Simulation summary

GaTaO4 in Pna21, at 600 K / DFT (r2SCAN) / lattice thermal conductivity (a): 2.0 W/(m K) / lattice thermal conductivity (b): 2.8 W/(m K) / lattice thermal conductivity (c): 2.9 W/(m K)